DFT results

- Co2FeSi (Fm-3m): DFT-LDA orbital moment of the most magnetic element 0.093 μB
- BaK$_2$GeSSe$_3$ (P1): evGW0@r2SCAN calculated band gap 3.91 eV
- Cs$_2$RhF$_6$ (P-3m1): r2SCAN meta-GGA magnetic moment 0.11 μB per atom
- MoFeIr$_2$ (Pmmm): SevenNet-0 (machine-learned potential) (remark: not the ground state) bulk modulus 293 GPa